With HSE06 on r2SCAN geometries, we obtain for an In atom (bonded to 5 O; 3.71 Å from the defect) at an O vacancy holding one H (charge -1; as H on metal; the missing O was bonded to 2 In and 2 Zn; nearest metals In at 1.6 Å, In at 2.0 Å, Zn at 2.1 Å, Zn at 3.2 Å and Zn at 3.5 Å) in a-InGaZnO (In:Ga:Zn = 5:1:3) (remark: such values missed their lab check, which had only other elements; a learned potential made the glass; metals trap two of the electrons, and in HSE06 such forms are almost never as stable as charge +1; the sign means little, as η is near 1) a ¹¹⁵In NQCC (C_Q) of 90 MHz.
Calculations on a complex of a substitutional Pt atom and a substitutional Zn atom in silicon (charge -1, spin 1/2, about Cs symmetry, nucleus: Si with 4 Si at 2.35 to 2.36 Å, 5.9 Å from the atom with the most spin, mean of 2 alike) with r2SCAN on HSE06 geometries (remark: sensitive to the k-mesh; the isotropic part lacks core polarization) yield a ²⁹Si a$_{iso}$ of -28.4 MHz and an axial spin-dipolar term b of the ²⁹Si A-tensor (A∥ = a$_{iso}$ + 2b) of -3.59 MHz.
With optB88-vdW//rev-vdW-DF2, we obtain for the reaction cyclo[CCCH2CCHCHCHCH]* → CH2CCHCHCHCHCC* on Al/Cu-terminated θ-CuAl2(101) (remark: not checked against measurements) a reaction energy with each species adsorbed separately of 0.02 eV.
Calculations on the surface reaction Ir(CH$_{2}$CHCH)* ⟶ Ir* + CH$_{2}$CHCH* over Si-terminated IrSi (011) (b < a < c) bearing 15.3 Si per nm² of precoverage (simulation cell of 1.57 nm² in the surface plane) with r2SCAN+rVV10//rev-vdW-DF2 (remark: the same calculation in rev-vdW-DF2 missed its lab check on clean surfaces' barriers; the surface itself rearranges; the layer is metastable; the barrier may be too low, as DFT didn't follow the whole path) yield a ΔΔE_TS (covered − clean, each vs. gas phase) of -2.15 eV.
With RPBE//rev-vdW-DF2, we obtain for the elementary step CH$_{3}$CH$_{2}$I* → CH$_{3}$CHI* + H* on CO-covered Ir(111) with 7.8 preadsorbed CO per nm² (simulation cell of 1.03 nm² in the surface plane) (remark: the barrier may be too high, as the path starts above the reactants' lowest state; the layer rearranges into a higher form than its reference, and a lower one may exist) a TS energy vs. gas-phase reactant of 2.76 eV and a ΔΔE_TS (covered − clean, each vs. gas phase) of 1.93 eV.
Calculations on a C dopant on an O site in ceria (CeO$_{2}$) with r2SCAN with HSE06 band edges (remark: such peaks were too low in GaN) yield a luminescence peak if a centre of charge +1 captures a hole radiatively of 2.03 eV.
With r2SCAN+rVV10, we obtain for the band of the O-H stretch of hydrogen-bonded OH bonded to three Al (one mode per cell) at the reacting site after the step O-SiMe3* + AlMe3 → O-AlMe2* + SiMe4 (earlier: SiMe3(NMe2) binds at O-H and loses NMe2 as HNMe2) on surface-hydroxylated α-Al$_{2}$O$_{3}$(0001) with bridge-bonded OH at an areal density of 15.3 nm⁻² (lateral cell size 1.4 nm²) (remark: the product may have lower forms) an average bond length for the stretching mode of 0.993 Å, an axial component of the bond's Cartesian interatomic force constant of 36.2 eV/Å² and a H-bond length d(H···O) of 1.83 Å.
With ωB97M-V/SMD//B3LYP-D4, we obtain for the aqueous oxidation of the Ge-Ge bond of GeH(GeH3)(OH)-GeH3 (a cluster model of germanium) by H2SO5 (3 further explicit waters, etchant at 1 mol/L, its parts already together, multistep oxidation) (remark: this method missed its lab check; in ωB97M-V/SMD it lies below a neighboring minimum, so is no barrier from that side) a free energy of the hydrogen-transfer transition state TS2 with respect to the isolated reactants at 25 °C of 15.4 kJ mol⁻¹.
Calculations on Ti/W(110) (single adatom, 1.5% biaxial compression) with transition-state theory on RPBE with r2SCAN+rVV10's prefactor (remark: not checked against measurements) yield a surface-diffusion hop rate per path, lowest-barrier direction, 25 °C of 61000 s⁻¹, a surface-diffusion hop rate per path, lowest-barrier direction, 100 °C of 2.2e+06 s⁻¹, a surface-diffusion hop rate per path, lowest-barrier direction, 250 °C of 1.3e+08 s⁻¹ and a surface-diffusion hop rate per path, lowest-barrier direction, 400 °C of 1.2e+09 s⁻¹.
Calculations on the reaction O-H* + In(acac)3 → O-In(acac)2* + Hacac (first ligand exchange) on α-cristobalite SiO$_{2}$(101) at a hydroxyl coverage of 4.9 nm⁻² (one OH per silanol Si) (periodic cell with a 1.63 nm² cross section) with RPBE//r2SCAN+rVV10 (remark: not checked against measurements) yield an adsorption energy E$_{ads}$ of the reactant (negative = exothermic) of 0.01 eV, an energy of the separated products relative to the separated reactants of 0.48 eV, an energy of reaction ΔE$_{r}$ at the most favourable site studied (reactants and products both separated) of 0.36 eV, an E(adsorbed products before desorption) − E(separated reactants) of 0.90 eV and an energy of desorption of the volatile reaction product of -0.42 eV.
Calculations on the protolytic elimination of HN(CH$_{3}$)$_{2}$ from SiH$_{3}$N(CH$_{3}$)$_{2}$ + H$_{2}$O$_{2}$ to form SiH$_{3}$OOH in the gas phase with PW6B95-D3(BJ)//ωB97X-D3(BJ) yield an enthalpy of reaction at 298 K of -31.2 kJ mol⁻¹.
Calculations on the reaction Ru(Me-amd)2(CO)2* + H* → Ru(Me-amd)(CO)2* + HMe-amd* on Ru(0001) (HMe-amd: N,N'-dimethylacetamidine, Me-amd: N,N'-dimethylacetamidinate) with RPBE//rev-vdW-DF2 (remark: this method puts whole depositions too far uphill; a ligand is bound by another atom than usual) yield a reaction energy with each species adsorbed separately of -0.35 eV.
With RPBE//rev-vdW-DF2, we obtain for the reaction SiH3CH3* → CH3* + SiH3* on Si-terminated CoSi2(111) precovered with 3.4 acac per nm² (1.49 nm² cell, acac: acetylacetonate) (remark: the layer has a lower arrangement that the search missed; the surface itself rearranges; the layer rearranges into a higher form than its reference, and a lower one may exist; the barrier may be too low, as DFT didn't follow the whole path) a TS energy vs. gas-phase reactant of 2.64 eV.
Calculations on manganese substituting for aluminum at the coincidence interface of Al$_{3}$Sc(111) with N-terminated wurtzite-type AlN(000-1) (substitution at the most open Al site, coverage one solute per 1.16 nm², 4 and 13 surface cells matched, relative rotation 13.9°, AlN strained 3.2% and 3.2%) with r2SCAN (remark: not checked against measurements; an idealized interface, with no sites tried inside the AlN) yield a segregation energy E$_{seg}$ (zero: solute substituting in bulk Al$_{3}$Sc, negative: bound) of -0.25 eV.
Calculations on a C atom (in C2F3O2; bonded to 2 O and C) of the adsorbed product of the step OH* + CF3COOH → O2CCF3* + H2O on hydroxylated (010) surface of β-Ga$_{2}$O$_{3}$ with OH densities of 5.8 nm⁻² (terminal) and 5.8 nm⁻² (bridging) (θ = 0.73 nm⁻²) with r2SCAN ΔSCF on r2SCAN+rVV10 geometries (remark: not checked against measurements; the product may have lower forms) yield an initial-state contribution to the C 1s core-level shift relative to C bonded to 2 O and C in gas-phase CF$_{3}$COOH of -0.48 eV.
With binary-encounter-Bethe (BEB) theory on G0W0 levels//ωB97X-D3(BJ), we obtain for gaseous AgCl (name: silver monochloride) (remark: not checked against measurements) a total ionisation cross section σ$_{ion}$ for 10 eV electrons of 0.00561 Å², a total ionisation cross section σ$_{ion}$ for 12 eV electrons of 0.759 Å², a total ionisation cross section σ$_{ion}$ for 15 eV electrons of 2.12 Å², a total ionisation cross section σ$_{ion}$ for 20 eV electrons of 4.34 Å², a total ionisation cross section σ$_{ion}$ for 30 eV electrons of 7.13 Å² and a total ionisation cross section σ$_{ion}$ for 50 eV electrons of 9.23 Å².
With r2SCAN+rVV10, we obtain for BF$_{3}$ on pristine hexagonal wurtzite ZnO(10-10) (coverage 0.75 × 10¹⁴ cm⁻², molecular state) a surface deformation energy of 0.43 eV, a molecular deformation energy on adsorption of 1.89 eV, an E$_{int}$ between the deformed adsorbate and surface of -4.22 eV, an E$_{ads}$,nl (nonlocal dispersion part of the adsorption energy) of -0.21 eV, a zero-point vibrational energy difference upon adsorption of 0.02 eV and a highest harmonic wavenumber of the adsorbate of 1203 cm-1.
With r2SCAN, we obtain for a Ga atom (bonded to 4 O; 3.57 Å from the defect) at an O vacancy with one H 3.6 Å away (charge -1; as H on metal; the missing O was bonded to 2 In and 1 Zn; the metals nearest to the vacant site are Zn at 1.4 Å, Ga at 1.5 Å, In at 2.4 Å, Zn at 2.9 Å and Zn at 3.5 Å) in amorphous InGaZnO4 (cooled at 3 K/ps) (remark: such values missed their lab check; a learned potential made the glass; metals trap two of the electrons, and in HSE06 such forms are almost never as stable as charge +1) a ⁷¹Ga quadrupole coupling C_Q (eQV_zz/h) of -28.5 MHz and an asymmetry η$_{Q}$ of the quadrupole coupling tensor of 0.74.
Calculations on scandium trialuminide (space group Pm-3m, No. 221) (L12, balanced biaxial stretching of the (110) plane (equal strains), normal direction free to relax) with r2SCAN (remark: past the first instability in r2SCAN) yield a true stress averaged over the two in-plane directions at ε$_{biax}$ = 14% of 15.2 GPa, a true stress averaged over the two in-plane directions at ε$_{biax}$ = 16% of 15.7 GPa, a true stress averaged over the two in-plane directions at ε$_{biax}$ = 18% of 15.8 GPa, a true stress averaged over the two in-plane directions at ε$_{biax}$ = 20% of 15.8 GPa, a true stress averaged over the two in-plane directions at ε$_{biax}$ = 22% of 15.6 GPa and a true stress averaged over the two in-plane directions at ε$_{biax}$ = 24% of 15.4 GPa.
With PBEsol, we obtain for rs-ZnO with 2.08% Sn and 2.08% charge-compensating vacancies on the cation sites (fully relaxed Zn$_{46}$SnO$_{48}$ supercell, one special quasi-random structure) (remark: not checked against measurements) a lattice parameter a of 4.271 Å.
Calculations on Sn lattice diffusion in bcc Mo with RPBE (remark: the same calculation in r2SCAN missed its lab check) yield an activation energy for migration of the Sn–vacancy pair on Mo sites of 1.58 eV.
Calculations on the etch reaction Ni(s) + 3 CO(g) → Ni(CO)3(g) of crystalline Ni (space group Fm-3m) with RPBE//r2SCAN+rVV10 (remark: not checked against measurements) yield an overall reaction energy per removed atom of -1.59 eV.
Calculations on a Mo atom (bonded to 4 N, and to 2 O of the surface) of intact adsorbed Mo(NMe2)4 on amorphous HfO$_{2}$ surface with OH at an areal density of 6.7 nm⁻² (θ = 0.84 nm⁻²) with r2SCAN ΔSCF on r2SCAN+rVV10 geometries (remark: its lab check passed, but had no case like this; one small patch, and a learned potential made the glass; a lower magnetic state wasn't used; its calibration, in a metal, may not carry over; at best metastable, as a reacted form is lower; less sure for a transition metal in a compound) yield a binding energy E$_{b}$ of the molybdenum 3d5/2 level with respect to the vacuum level of the surface without adsorbates (calibrated to one measured line) of 233.48 eV.
With PBEsol on r2SCAN geometries, we obtain for Co diffusion via vacancies in purple plague (space group Fm-3m, No. 225) (occupying the Al lattice site, associated with a missing Al atom) a m_Co, lowest-energy state of 0 μB.
Calculations on α-Ga2O3 (R-3c) with W on 6.25% of the Ga sites (2.6×10²¹ cm⁻³) (periodic array of neutral dopants, at the undoped r2SCAN lattice, no spin-orbit coupling) with TASK on r2SCAN geometries (remark: not checked against measurements) yield a W d-band center (minority spin, in the conduction band) relative to the valence band maximum of 7.24 eV, a lowest energy of the minority-spin W d-like level lying in the conduction band, measured from the valence-band maximum of 6.93 eV, a top of the minority-spin W d level in the conduction band above the valence band edge of 7.56 eV, an occupied fraction of the W d-derived minority-spin level inside the conduction band of 0.0 % and a fraction of the minority-spin W d conduction-band state localized on W of 68 %.
Calculations on a complex of a Sn dopant on a Ga site and the Ga vacancy in gallium nitride (lowest-energy configuration for each charge state) with HSE06 (remark: not checked against measurements) yield a (-/2-) CTL above the VBM of 1.97 eV, a rate of change with pressure of E$_{T}$ − E$_{V}$ for the (-1/-2) level of 4 meV/GPa and a pressure coefficient of the depth of the (-1/-2) charge transition level below the conduction band edge of 34 meV/GPa.
Calculations on the reaction Rh(EtCp)(cod)* + O* → Rh(cyclo[C(CHCH3)CHCHCHCH])(cod)* + OH* on Rh(211) precovered with 7.9 O per nm² (1.78 nm² cell, cod: 1,5-cyclooctadiene) with optB88-vdW//rev-vdW-DF2 (remark: the same calculation in rev-vdW-DF2 missed its lab check on clean surfaces' barriers; the layer rearranges into a higher form than its reference, and a lower one may exist; it binds differently on the clean surface; the clean surface's cell may differ in width) yield a ΔΔE_TS (covered − clean, each vs. gas phase) of 2.17 eV.
With r2SCAN+rVV10, we obtain for the reaction Si-C + CH3OH → Si-OCH3 + H-C of one molecule with one Si-C bond in a-SiOC (9 at.% C, H-free, Si$_{42}$C$_{10}$O$_{64}$ supercell) (at one 1.93 Å bond picked as typical, with the attacked Si bonded to 2 O and 2 C, and the leaving C to 4 Si at angles of 109°, 113° and 117° to the bond, before the molecule comes) (remark: the glass is a bond-switching model) a net charge on the attacked Si by Bader partitioning of 2.99 e and an atoms-in-molecules (AIM) net charge of the leaving carbon of -2.75 e.
With r2SCAN+rVV10, we obtain for the reaction Ge-Ge + H2O → Ge-OH + H-Ge of one molecule with one Ge-Ge bond in amorphous-phase GeSe (representative site, bond length 2.5 Å, first shell of attacked Ge: 2 Se + 2 Ge, first shell of leaving Ge: 2 Se + 2 Ge at 92°, 99°, 144° to the bond) (remark: this method missed its lab check on reaction energies; a learned potential made the glass) a Δ$_{r}$G at 25 °C and gas partial pressures of 1 bar each of 1.10 eV, a Δ$_{r}$G at 400 °C and gas partial pressures of 1 bar each of 1.70 eV and a Δ$_{r}$G at 900 °C and gas partial pressures of 1 bar each of 2.44 eV.
With r2SCAN, we obtain for Mn diffusing interstitially in palladium silicide (space group P-62m, No. 189) a Q$_{B}$(Mn, TS) from Bader charge analysis of 0.89 e, a transition-state manganese magnetic moment of 4.14 μB, a V$_{rel}$ (saddle point) of 30.0 Å^3, a shortest Mn–Pd separation in the transition-state geometry of 2.45 Å and a shortest Mn–Si separation in the transition-state geometry of 2.57 Å.
With LAK on r2SCAN geometries, we obtain for an O atom (of a hydroxyl; neighbours Zn at 2.10 Å (which has 4 O), In at 2.24 Å (6 O), In at 2.30 Å (6 O); H at 0.984 Å; 0.98 Å from the defect) at interstitial H (charge +1; as a hydroxyl; nearest metals Zn at 2.4 Å, Zn at 2.4 Å, In at 2.5 Å, In at 2.6 Å and In at 2.7 Å) in a-InGaZnO (In:Ga:Zn = 2:1:3) (remark: such values missed their lab check; a learned potential made the glass) a ¹⁷O quadrupole coupling C_Q (eQV_zz/h) of -5.86 MHz and an asymmetry η$_{Q}$ of the quadrupole coupling tensor of 0.49.
Calculations on Fe_Te in free-standing monolayer 2H-MoTe$_{2}$ with dielectric-dependent range-separated hybrid r2SCAN yield a lowest-energy charge state for a mid-gap Fermi level of 0.00 e, a maximum stable charge state of 1 e and a lowest accessible stable charge state q of -1 e.